Simulation summary

Calculations on an O atom (bonded to 2 In and 2 Ga; 2.73 Å from the defect) at an O vacancy holding two H (charge 0; as two H on metals; the missing O was bonded to 4 Ga; nearest metals Ga at 1.6 Å, Ga at 2.1 Å, Ga at 2.3 Å, Ga at 2.3 Å and Ga at 3.2 Å) in a-InGaO (In:Ga = 1:2) with HSE06 on r²SCAN geometries (remark: such values missed their lab check; a learned potential made the glass) yield a quadrupole coupling C_Q of ¹⁷O of -1.73 MHz.
With ωB97M-V with measured sublimation enthalpies and rev-vdW-DF2's formation energy of the solid, we obtain for the reaction Co(acac)3(g) + 2 SiH2Cl2(g) → CoSi2(s) + 2 CH3CCH(g) + 3 CH2CO(g) + 3 CO(g) + 7/2 H2(g) + 4 HCl(g) (acac: acetylacetonate) (remark: this method missed its lab check) a reaction enthalpy at 298 K of 12.33 eV.
Calculations on one oxygen atom substituting for silicon in the uppermost plane of the silicon-terminated (112) face of tetragonal MoSi2 (O relaxes off the site) with rev-vdW-DF2 yield a height of O above the clean surface's top atoms of 0.39 Å, a displacement of O from the lattice site of 2.04 Å, a distance from O to the nearest Si of 1.63 Å, a distance from O to the nearest Mo of 2.07 Å, a Bader charge of O of -1.32 e and a largest displacement of a host atom of 0.57 Å.
Calculations on an extra Ga atom in organosilicate glass (SiCOH) with one methyl group to each Si (Fermi level at mid-gap) with DD-PBE0 on r²SCAN geometries (remark: not checked against measurements; the glass is a bond-switching model) yield a most stable charge state of 1 e.
With r²SCAN, we obtain for an O atom (bonded to 2 In and 1 Ga; 2.44 Å from the defect) at an O vacancy (charge +2; the missing O was bonded to 1 In, 1 Ga and 2 Zn; nearest metals Ga at 1.9 Å, In at 2.1 Å, Zn at 2.5 Å, Zn at 2.5 Å and In at 3.7 Å) in amorphous InGaZnO4 (cooled at 3 K/ps) (remark: not checked against measurements; a learned potential made the glass; without the cell's charged background, about 0.2 eV higher per unit of positive charge; with the core hole its sign may differ) an initial-state O 1s binding-energy shift (relative to its element's mean in the defect-free film) of 0.47 eV and an initial-state O 1s binding-energy shift (relative to the same atom without the defect) of 0.17 eV.
Calculations on the indium niobium sulfide InNbS2 in P-6m2 (r2SCAN structure) with LAK yield a product ρλ of resistivity and mean free path (constant mean free path, along a) of 21.2 ×10⁻¹⁶ Ω m², a product ρλ of resistivity and mean free path (constant mean free path, along c) of 41.5 ×10⁻¹⁶ Ω m² and a product ρλ of resistivity and mean free path (constant mean free path, from the conductivity's mean over directions) of 25.4 ×10⁻¹⁶ Ω m².
With r²SCAN+rVV10//rev-vdW-DF2, we obtain for the reaction SiFCH3* → CH3* + SiF* on W(110) (remark: not checked against measurements) a reaction energy (each species adsorbed separately) of -0.97 eV.
With HSE06 on r²SCAN geometries, we obtain for an In atom (bonded to 4 O; to 5 O without the defect; 2.41 Å from the defect) at an O vacancy (charge +2; the missing O was bonded to 3 In and 2 Zn; nearest metals Zn at 2.2 Å, In at 2.4 Å, In at 2.4 Å, Zn at 2.4 Å and In at 2.6 Å) in a-InZnO (In:Zn = 1:2) (remark: such values missed their lab check, which had only other elements; a learned potential made the glass) a quadrupole coupling C_Q of ¹¹⁵In of 186 MHz.
With r²SCAN, we obtain for a Ga vacancy near the interface of Al2O3 on GaN(0001) (0.8 Å into the GaN from interface 1, the Ga face, (0001), of GaN against Al2O3, at a site bonded to 3 N + 1 O) (remark: one site in one model; one charge is only metastable; the defect moves or rebonds away from this site; includes a wider rearrangement of the stack; not converged with the cell's size; the same calculation in HSE06 missed its lab check) a transition level above valence band of GaN (+4/+3) of -0.35 eV.
With scalar-relativistic CCSD(T), we obtain for an isolated pair of neutral V and Sb atoms (lowest electronic state found, spin-unrestricted) (remark: unlike r2SCAN's) a net number of unpaired spins (1.4 Å apart) of 2.
Calculations on the reaction cod* → cyclo[CCH2CH2CHCHCH2CH2CH]* + H* on Si-terminated IrSi(011) (axes b < a < c) (cod: 1,5-cyclooctadiene) with rev-vdW-DF2 yield a C-H distance in the transition state (breaking bond) of 1.94 Å, a magnitude of the transition state's imaginary frequency (rigid slab) of 391 cm-1, a net Bader charge on the adsorbate in the transition state of -1.31 e and a zero-point correction to the forward barrier of -0.17 eV.
With rev-vdW-DF2//r²SCAN+rVV10, we obtain for the removal of one surface atom as CuF2(g) on F-covered Cu(110) at a coverage of 2.8 F atoms/nm², starting from the clean surface (0.72 nm² cell) (remark: not checked against measurements; an upper bound) a removal energy (at the easiest site found, with any ligands taken from the surface) of 4.08 eV.
With HSE, we obtain for wz-GaN with Ti and compensating vacancies on 12.5% and 4.17% of the cation lattice sites, respectively (stress-free, one quasi-random Ga40Ti6N48 cell) (remark: this method missed its lab check) a calculated band gap (counting any defect levels) of 2.78 eV.
With r²SCAN, we obtain for Hf substituting for Li in ferroelectric lithium metaniobate in R3c a Bader charge of the Hf atom (defect charge +3) of 2.71 e.
With optB88-vdW//rev-vdW-DF2, we obtain for RuO(OH)* + H* -> RuO* + H2O* on Ru (10-11) (remark: this method puts whole depositions too far uphill) a reaction energy (each species adsorbed separately) of 0.94 eV.
With PBE0-D3(BJ)/SMD//B3LYP-D4, we obtain for N(CH3)4⁺-assisted Si–Ge cleavage by aqueous OH⁻ in the Si(GeH3)(OH)2-GeH3 model of SiGe (3 further explicit waters, etchant at 1 mol/L, its parts already together, associative path) (remark: this method missed its lab check) a Gibbs energy of the product complex relative to the separated reactants (25 °C) of -103.2 kJ/mol.
Calculations on gaseous BrNO (name: nitrosyl bromide) with PBE0-D3(BJ)//ωB97X-D3(BJ) (remark: not checked against measurements) yield a vertical ionization energy of 10.56 eV, an adiabatic ionization energy of 10.03 eV, a vertical electron affinity of 1.50 eV and an adiabatic electron affinity (the anion is in loosely held pieces) of 2.25 eV.
Calculations on orthorhombic Pca2₁ HfO2 ((011) film at 0% biaxial strain, single domain, axis 1 the long one and 3 along the polarization as counted from fluorite) with r²SCAN (remark: not checked against measurements) yield a piezoelectric constant d33,f of a clamped film (along its normal) of -1.37 pm/V.
With ωB97M-V//ωB97X-D3(BJ), we obtain for gaseous MgI (name: magnesium monoiodide) a Mg 3s share of the orbital emptied by vertical ionization of 69 %, a I 5p share of the orbital emptied by vertical ionization of 20 %, a share of the orbital emptied by vertical ionization that lies outside the free atoms' occupied shells of 9 % and a root-mean-square radius of the orbital emptied by vertical ionization of 2.1 Å.
Calculations on the gas-phase reaction [Al(vinyl)Cl2]2 → 2 Al(vinyl)Cl2 with ωB97M(2)//PBE0-D3(BJ) (remark: not checked against measurements) yield a dissociation enthalpy at 298 K of 118.0 kJ/mol.
Calculations on a-InGaZnO (In:Ga:Zn = 2:1:1) with one O atom replaced by F (at an O site originally bonded to Ga at 1.86 Å, Ga at 1.88 Å, Zn at 2.10 Å, In at 2.14 Å) with r²SCAN (remark: a learned potential made the glass; not checked against measurements; one site in one model; in a larger cell the conduction band may take its electrons; includes a lasting rearrangement of the glass) yield a transition level below conduction band (+1/-1) of -1.75 eV.
Calculations on the reaction SiH4 → SiH3* + H* (opening one of the surface's Si-Si bonds) on Si(110) at 1 ML H coverage (one H on every top-layer Si) (1.25 nm² cell, gas at 10 Pa) with transition-state theory on ωB97M-V//r²SCAN+rVV10 (remark: r2SCAN+rVV10 missed its lab check on sticking probabilities; with estimated vibrations) yield a log10 of the rate constant of the reaction from the adsorbed state in s⁻¹ (250 °C) of -16.6.
Calculations on a neutral H atom interacting with a neutral Mo atom in vacuum (lowest electronic state found, positive if the Mo end is positive) with scalar-relativistic r²SCAN yield a dipole moment (1.2 Å apart) of 1.33 D, a dipole moment (1.3 Å apart) of 1.52 D and a dipole moment (1.4 Å apart) of 1.71 D.
Calculations on TiF4 adsorbate on a clean TiSi2(001) substrate (C54 phase) (coverage 0.64 per nm², intact) with r²SCAN+rVV10 (remark: the thin slab distorts; the surface is metastable, as it has a lower form) yield a deformation energy of the surface of 0.39 eV, a deformation energy of the adsorbate of 2.81 eV, an interaction energy of the deformed adsorbate and surface of -5.95 eV, a nonlocal dispersion term of the adsorption energy of -0.31 eV, a zero-point energy change on adsorption of 0.00 eV and a highest harmonic wavenumber of the adsorbate of 688 cm-1.
Calculations on the palladium thallium selenide Pd5TlSe in P4/mmm (r2SCAN structure) with r²SCAN + spin-orbit coupling + Boltzmann transport with a constant relaxation time (remark: the same calculation in r2SCAN missed its lab check on Hall coefficients for a constant mean free path) yield an ordinary weak-field Hall coefficient at 295 K (negative if electron-like) (field along a) of -0.074 ×10⁻¹⁰ m³/C, an ordinary weak-field Hall coefficient at 295 K (negative if electron-like) (field along c) of -3.55 ×10⁻¹⁰ m³/C and an ordinary weak-field Hall coefficient at 295 K (negative if electron-like) (averaged over directions) of -1.23 ×10⁻¹⁰ m³/C.
Calculations on the V_Ga defect at the 90° Shockley partial with Ga core in gallium monoarsenide (GaAs) in F-43m (Burgers vector 1/6⟨112⟩, line along ⟨110⟩, glide plane (111), core structure: glide set, with the double-period reconstruction, one defect per 16.0 Å of line) with r²SCAN (remark: this method missed its lab check in Si) yield a binding energy to the dislocation (positive if they attract, charge 0) of 2.03 eV.
Calculations on a neutral Be atom interacting with a neutral Mn atom in vacuum (lowest electronic state found, head-on collision, by centre-of-mass energy) with scalar-relativistic Hartree-Fock (remark: not checked against measurements) yield a distance of closest approach (at 1000 eV) of 0.2883 Å and a distance of closest approach (at 3000 eV) of 0.1711 Å.
With r²SCAN, we obtain for an O atom (bonded to 2 Ga and 1 Zn; 2.87 Å from the defect) at an O vacancy holding one H (charge +1; as H on metal; the missing O was bonded to 3 Ga; nearest metals Ga at 2.0 Å, Ga at 2.4 Å, Ga at 2.5 Å, Ga at 3.1 Å and Zn at 3.5 Å) in a-GaZnO (Ga:Zn = 5:1) (remark: such values missed their lab check; a learned potential made the glass) a quadrupole coupling C_Q of ¹⁷O of 5.47 MHz and a field-gradient asymmetry η of 0.13.
With r²SCAN+rVV10 with HSE06 band edges, we obtain for C substituting for Mo in 2H-molybdenum(IV) selenide in P63/mmc (with the pure elements as reservoirs) (remark: not checked against measurements) a formation energy with Fermi level in mid gap of 7.27 eV and a most stable charge with Fermi level in mid gap of -1 e.
With transition-state theory on optB88-vdW//r²SCAN+rVV10, we obtain for the reaction SiH2I2 → SiH2I* + I* at a full inhibitor layer of aniline (bound by aniline → C6H6N* + ½ H2; 4.5 per nm²), less one molecule per cell, on TiN (100), bare (1.78 nm² cell, gas at 10 Pa) (remark: not checked against measurements; an unconfirmed saddle; the product can fall back, so it assumes a further step that takes 1 s; with estimated vibrations) a log10 of the net rate per site in s⁻¹, ignoring competing reactions (250 °C) of -5.6, a log10 of the net rate per site in s⁻¹, ignoring competing reactions (400 °C) of -7.2 and a log10 of the net rate per site in s⁻¹, ignoring competing reactions (550 °C) of -8.2.
Calculations on atokite (Pd3Sn) (r2SCAN structure) with r²SCAN + spin-orbit coupling yield a product ρλ of resistivity and mean free path (constant mean free path) of 46.0 ×10⁻¹⁶ Ω m².
Calculations on adsorbed CH3N(C)CH2CHNC on Al/Co-terminated CoAl(110) with optB88-vdW//rev-vdW-DF2 (remark: the same calculation in rev-vdW-DF2 missed its lab check) yield a formation energy (against CH4(g), NH3(g) and H2(g)) of 5.63 eV.